Task: estimate the LAK result for CrZnAl<sub>2</sub> (No. 119) (in the WZnAl<sub>2</sub> lattice).
Answer: DOS near E<sub>F</sub> (about ±0.2 eV) 0.358 states/eV per atom, average Fermi velocity 7.379 10⁵ m/s, electron spin polarization in an energy window around E<sub>F</sub> -28.25 % and largest local spin magnetic moment μ<sub>spin</sub> 3.014 μ_B

Q: What does GGA-PBEsol give for YTiInGa (No. 216) (in the YScInGa lattice)?
A: The DOS near E<sub>F</sub> (about ±0.2 eV) is 1.165 states/eV per atom, the average Fermi velocity is 2.469 10⁵ m/s, the electron spin polarization in an energy window around E<sub>F</sub> is 49.82 % and the largest local spin magnetic moment μ<sub>spin</sub> is 0.959 μ_B.

Q: What does PBEsol+SOC give for CaAu<sub>5</sub> (No. 191)?
A: The DOS near E<sub>F</sub> (about ±0.2 eV) is 0.327 states/eV per atom.

Task: estimate the HSE result for TiTaSb (No. 139) (shear strain of +3.6% between the [001] and [110] directions).
Answer: DOS near E<sub>F</sub> (about ±0.2 eV) 0.414 states/eV per atom, strain energy per atom 2.902 meV per atom and σ<sub>shear</sub> 1.353 GPa

Q: What does mBEEF give for Mg2HfZn3 (P4/mmm)?
A: The DOS near E<sub>F</sub> (about ±0.2 eV) is 0.367 states/eV per atom.

Task: estimate the r²SCAN result for YAg<sub>2</sub>Zn<sub>2</sub> (No. 139) (under biaxial strain of +1.2% in the (110) plane).
Answer: DOS near E<sub>F</sub> (about ±0.2 eV) 0.498 states/eV per atom, strain energy per atom 2.670 meV per atom and average in-plane stress (tensile positive) 1.836 GPa

Task: estimate the HSE result for AlZr<sub>3</sub> (No. 187) (in the MgZr<sub>3</sub> lattice).
Answer: DOS near E<sub>F</sub> (about ±0.2 eV) 0.786 states/eV per atom and average Fermi velocity 3.432 10⁵ m/s

Task: estimate the mBEEF result for Zr3Ir2In3 (P-62m).
Answer: DOS near E<sub>F</sub> (about ±0.2 eV) 0.339 states/eV per atom

Task: estimate the LDA (VWN) result for CaLaAl<sub>2</sub>Si<sub>2</sub> (No. 164).
Answer: DOS near E<sub>F</sub> (about ±0.2 eV) 0.454 states/eV per atom

Q: What does DFT-LDA give for ZrTa2MoB4 (Pmm2)?
A: The DOS near E<sub>F</sub> (about ±0.2 eV) is 0.218 states/eV per atom.

Q: What does GGA-PBEsol give for RhCuAl<sub>4</sub> (No. 156)?
A: The DOS near E<sub>F</sub> (about ±0.2 eV) is 0.398 states/eV per atom, the VRH shear modulus G is 58.28 GPa, the Young's modulus (Voigt–Reuss–Hill average) is 148.9 GPa, the elastic constant C<sub>11</sub> is 197.9 GPa, the elastic constant C<sub>12</sub> is 64.92 GPa and the elastic constant C<sub>13</sub> is 70.22 GPa.

Task: estimate the HSE result for AgTi (No. 67) (in the MgTi lattice).
Answer: DOS near E<sub>F</sub> (about ±0.2 eV) 0.591 states/eV per atom and average Fermi velocity 3.262 10⁵ m/s

Q: What does HSE give for Hf<sub>4</sub>CoSi (No. 97)?
A: The DOS near E<sub>F</sub> (about ±0.2 eV) is 0.749 states/eV per atom.

Q: What does SCAN give for TaNbMoP<sub>3</sub> (No. 8)?
A: The DOS near E<sub>F</sub> (about ±0.2 eV) is 0.371 states/eV per atom.

Task: estimate the r²SCAN result for W<sub>3</sub>Te (No. 223).
Answer: DOS near E<sub>F</sub> (about ±0.2 eV) 0.596 states/eV per atom

Task: estimate the GGA-PBEsol result for HfNb<sub>2</sub>CN<sub>2</sub> (No. 107).
Answer: DOS near E<sub>F</sub> (about ±0.2 eV) 0.308 states/eV per atom, VRH shear modulus G 168.9 GPa, Young's modulus (Voigt–Reuss–Hill average) 426.0 GPa, elastic constant C<sub>11</sub> 549.4 GPa, elastic constant C<sub>12</sub> 279.2 GPa and elastic constant C<sub>13</sub> 123.2 GPa

Q: What does HSEsol give for MgCdPt2In2 (P-4m2) (+1% biaxial strain in the (001) plane)?
A: The DOS near E<sub>F</sub> (about ±0.2 eV) is 0.382 states/eV per atom and the average in-plane stress (tensile positive) is 1.000 GPa.

Q: What does GGA-PBEsol give for Cu2Ag2Zn (I4/mmm)?
A: The DOS near E<sub>F</sub> (about ±0.2 eV) is 0.278 states/eV per atom.

Task: estimate the r²SCAN result for BaSrPtBr (No. 11) (in the BaSrPtI lattice).
Answer: DOS near E<sub>F</sub> (about ±0.2 eV) 0.385 states/eV per atom

Task: estimate the optB88-vdW result for WPt5 (P-62m) (+3% uniaxial strain along [1-100], other dimensions held).
Answer: DOS near E<sub>F</sub> (about ±0.2 eV) 1.151 states/eV per atom, strain energy per atom 15.54 meV per atom and axial stress under uniaxial loading (tensile positive) 9.770 GPa

Task: estimate the r²SCAN-L result for Co<sub>2</sub>HfSi<sub>2</sub> (No. 139) (under biaxial strain of +3% in the (100) plane).
Answer: DOS near E<sub>F</sub> (about ±0.2 eV) 0.479 states/eV per atom, strain energy per atom 23.50 meV per atom and average in-plane stress (tensile positive) 9.433 GPa

Q: What does HSE give for MgHfPtZn (F-43m) (at 5 GPa)?
A: The DOS near E<sub>F</sub> (about ±0.2 eV) is 0.345 states/eV per atom and the average Fermi velocity is 4.988 10⁵ m/s.

Task: estimate the optB86b-vdW result for tungsten diarsenide (WAs<sub>2</sub>) (No. 12) (under biaxial strain of -1% in the (001) plane).
Answer: DOS near E<sub>F</sub> (about ±0.2 eV) 0.360 states/eV per atom

Q: What does rev-vdW-DF2 give for SrCdSi (No. 119) (in the SrAgSi lattice)?
A: The DOS near E<sub>F</sub> (about ±0.2 eV) is 0.524 states/eV per atom.